Simulation summary

compound  case  functional  remark  minimum log10 ratio of the uptake rate on Mo(110) to that on Si3N4 at 150 °C  minimum log10 ratio of the uptake rate on Mo(110) to that on Si3N4 at 250 °C  minimum log10 ratio of the uptake rate on Mo(110) to that on Si3N4 at 350 °C  upper limit of the common logarithm of the uptake rate on Mo(110) divided by that on Si3N4, 150 °C  upper limit of the common logarithm of the uptake rate on Mo(110) divided by that on Si3N4, 250 °C  upper limit of the common logarithm of the uptake rate on Mo(110) divided by that on Si3N4, 350 °C
bare Mo(110) versus amorphous Si3N4 with 4.3 NH2 and 4.3 NH per nm²  initial uptake of Mo(CO)6 after the inhibitor CF3COOH (100 Pa; a full layer wherever it stays), precursor at 10 Pa  transition-state theory on rev-vdW-DF2//r2SCAN+rVV10 (no better than guessing on published processes)  this method missed its lab check on sticking probabilities; first steps on ideal surfaces, not a film's selectivity; one patch of a glass that a learned potential made; the limits are for a further step that takes 1 s or no time; the slab has a lower form; this approach missed its lab check on selectivity; uptake on Mo(110) is rough; uptake on Si3N4 may be too high  -4.9  -6.9  -8.3  -1.0  -1.5  -1.9